Simulation summary

Task: estimate the PBE0-D3(BJ)//ωB97X-D3(BJ) result for the gas-phase bond fission of CHCl yielding CH + Cl (remark: not checked against measurements; a ground state's spin is unsure).
Answer: BDE at 0 K 4.12 eV

Q: What does r2SCAN-D4//ωB97X-D3(BJ) give for gaseous GaCl3(py) (name: trichloro(pyridine)gallium) (remark: not checked against measurements)?
A: The VIE is 9.75 eV, the adiabatic ionization potential is 9.49 eV, the VEA is 0.94 eV, the electron affinity (adiabatic) is 1.46 eV and the vertical detachment energy (VDE) of the anion is 1.75 eV.

Task: estimate the ωB97M-V//ωB97X-D3(BJ) result for the gas-phase dissociation GeCl2(OtBu)⁻ → GeCl(OtBu)⁻ + Cl (remark: not checked against measurements).
Answer: dissociation energy D_0 4.53 eV

Task: estimate the ωB97M-V//ωB97X-D3(BJ) result for MoCl4 + N2O → MoOCl4 + N2 (O transfer, gas phase) (remark: this method missed its lab check on activation energies; spin-contaminated).
Answer: ΔH‡ (298 K, singlet path, vs. separated reactants) 142.0 kJ mol⁻¹

Task: estimate the PBE0-D3(BJ)/SMD//B3LYP-D4 result for the aqueous cleavage of the Si-O bond of SiF3-OSO2OH (a cluster model of SiO2 in sulfuric acid) by F⁻ (3 additional explicit water molecules, 1 M etchant, associative mechanism) (remark: this method missed its lab check; the change with temperature is unreliable).
Answer: log10 of the Eyring rate constant per bond (s⁻¹) at 80 °C and 1 M etchant 9.4

Q: What does LAK on r2SCAN geometries give for a Zn atom (neighbours O at 1.91, 1.94, 1.96 and 2.04 Å; nearest metal Zn at 3.13 Å; 2.82 Å from the defect) at an O vacancy holding two H (charge +1; as two H on metals; the missing O was bonded to 2 Ga and 1 Zn; nearest metals Ga at 1.7 Å, Zn at 1.8 Å, Ga at 2.9 Å, Zn at 3.5 Å and Zn at 3.5 Å) in amorphous GaZnO_x (Ga/Zn = 1/5) (remark: a learned potential made the glass; the isotropic part lacks core polarization; this form is never the stable one in HSE06)?
A: The contact hyperfine coupling to the Zn-67 nucleus is -6.0 MHz, the principal ⁶⁷Zn hyperfine coupling constant of smallest magnitude is -5.8 MHz, the intermediate-magnitude principal value of the ⁶⁷Zn hyperfine tensor is -6.1 MHz and the largest-magnitude principal component of the zinc-67 hyperfine interaction is -6.2 MHz.

Task: estimate the optB88-vdW//rev-vdW-DF2 result for H2 adsorbed on Ru(0001) precovered with 3.9 C2H5 per nm² (1.02 nm² cell) (remark: the same calculation in rev-vdW-DF2 missed its lab check on clean surfaces; an adsorbed state may be short-lived).
Answer: ΔE_ads (negative for stable adsorption) -0.40 eV

Q: What does PBEsol + a Boltzmann-Landauer line model give for a polycrystalline C11b MoSi2 interconnect line with a 2 nm nonconducting liner (2:1 depth:width trench, 295 K, diffuse surface scattering, grain length = wire width) (remark: not checked against measurements; some of the line model's inputs missed their lab checks; the grain boundaries' resistance may depend on the cell; the grain boundaries' resistance may not be converged)?
A: The unit-length resistance of the line at a trench width of 10 nm is 45000 Ω/μm, the unit-length resistance of the line at a trench width of 15 nm is 8900 Ω/μm, the unit-length resistance of the line at a trench width of 20 nm is 3190 Ω/μm and the unit-length resistance of the line at a trench width of 50 nm is 172 Ω/μm.

Task: estimate the HSE06 ΔSCF on r2SCAN+rVV10 geometries result for a surface O atom (bonded to Si, and to Ga of the adsorbate; 0.3 Å below the adsorbate-free surface's top heavy atom) beside the adsorbed product of the step O-GaEt2* + H2O → O-GaEt(OH)* + C2H6 (earlier: GaEt3 binds at O-H and loses Et as C2H6) on α-cristobalite SiO2(101) with 4.9 single silanols per nm² (coverage 0.61 per nm²) (remark: its lab check passed, but had no case like this; the product may have lower forms).
Answer: O 1s core ionization energy (relative to the vacuum level of the surface with no adsorbate, calibrated using one experimental peak) 536.60 eV and O 1s CLS relative to the substrate component -1.36 eV

Q: What does rev-vdW-DF2 give for the reaction CH2CCHCC* → CHCCHCC* + H* on Al/Ni-terminated NiAl(110)?
A: The carbon-hydrogen distance in the activated complex (bond being broken) is 1.80 Å, the ν‡ (magnitude of the imaginary frequency, fixed slab) is 686 cm-1, the net Bader charge of the adsorbate at the transition state is -2.59 e and the ΔZPE‡ (forward) is -0.18 eV.

Task: estimate the PBEsol on r2SCAN geometries result for a recoiling O atom in Si2N2O (sinoite structure, axes c < b < a, bonded to 2 Si, 200-atom cell at 0 K, kicked about 3° off [0-10], 100° from pointing at a bonded neighbour, one trajectory after a recoil of 13.1 eV) (remark: not checked against measurements).
Answer: stored defect energy after relaxation 6.73 eV

Q: What does HSE06 on r2SCAN geometries give for an O atom (neighbours Ga at 1.90 Å (which has 4 O), Zn at 1.92 Å (4 O), In at 2.12 Å (5 O), In at 2.40 Å (6 O); 2.36 Å from the defect) at interstitial H (charge 0; as H on metal; nearest metals Zn at 1.7 Å, In at 2.5 Å, Ga at 2.6 Å, In at 2.7 Å and In at 2.7 Å) in amorphous multicomponent oxide with In, Ga and Zn cations in a mole ratio of 2:1:1 (remark: a learned potential made the glass; this form is never the stable one in HSE06)?
A: The l = 0 component of the spin population in the atom's PAW augmentation sphere is 0.006 electrons and the α minus β p-electron population in the atom's PAW sphere is 0.093 electrons.

Task: estimate the r2SCAN on r2SCAN+rVV10 geometries result for the reaction Si-N + HCl → Si-Cl + H-N of one molecule with one Si-N bond in amorphous SiOCN with 11% H (modelled as Si40O40N18C10H14) (at one 1.69 Å bond picked for a low transition state, with the attacked Si bonded to 2 O and 2 N, and the leaving N to 1 H and 2 Si at angles of 117° and 135° to the bond) (remark: barely checked against measurements; the glass is a bond-switching model; probably about 0.2 eV too low, to judge by coupled cluster on molecules; the highest of 2 saddles; the attacked bond doesn't fully break; a higher saddle may lie on the way).
Answer: relative TS energy ΔETS (w.r.t. the gas-phase reactant and guest-free glass) 0.52 eV and barrier height from the molecule's lowest-energy configuration adjacent to the bond 0.81 eV

Task: estimate the optB88-vdW//rev-vdW-DF2 result for the elementary step SiHBr* + * → SiH* + Br* on NbSi2(10-12) with Si termination (remark: the same calculation in rev-vdW-DF2 missed its lab check; an earlier saddle may be higher).
Answer: Ea from the adsorbed reactant 0.37 eV

Q: What does scalar-relativistic PBE0 give for an isolated pair of neutral Ti and Mn atoms (lowest electronic state found, relative to the separate atoms) (remark: not checked against measurements)?
A: The two-body interaction energy at 0.2 Å separation is 10290.1 eV, the two-body interaction energy at 0.25 Å separation is 6354.4 eV, the two-body interaction energy at 0.3 Å separation is 4072.0 eV, the two-body interaction energy at 0.35 Å separation is 2724.0 eV, the two-body interaction energy at 0.4 Å separation is 1903.9 eV and the two-body interaction energy at 0.45 Å separation is 1384.7 eV.

Task: estimate the HISS result for an interstitial O2 molecule in amorphous InGaZnO4 of low density (4.75 g/cm³) (at a site beside a void where it rests at charge 0 as a triplet O2 molecule, with O bonded to no metal, and O bonded to no metal) (remark: a learned potential made the glass; not checked against measurements, and a related check on crystals missed; one site in one model).
Answer: (0/-1) charge transition level below the CBM 1.05 eV